Calculated properties

## Al3Se2S in No. 156, 3 GPa
r2SCAN+D3(BJ) results
K_0: 55 GPa

## C20H8Br2Mn2O8S2 in No. 2
rVV10 results
K_0: 14 GPa

## W2Ta2C3 in No. 12
GGA-PBEsol results
K_0: 316 GPa

## TiTaCo3Cu in No. 160
EAM (force field) results
K_0: 172 GPa